RPBE on rescaled rev-vdW-DF2 geometries run on Br in place of one Si atom 2.5 Å below the Si-terminated tetragonal MoSi2(112) surface (remark: the same calculation in rev-vdW-DF2 missed its lab check on pure metals) finished: E_f(Br_Si) vs. HBr(g) − 0.5 H2(g) and solid Si = 4.20 eV, ΔE_seg (this site minus the equivalent site at 4.4 Å depth) = -0.11 eV
B2GP-PLYP-D3(BJ)//ωB97X-D3(BJ) run on gas-phase dissociative ionization e⁻ + PhNO2 → Ph + NO2⁺ + 2 e⁻, parent molecule: nitrobenzene (remark: this method's mean absolute error is over its lab check's limit) finished: thermochemical threshold at 0 K = 12.59 eV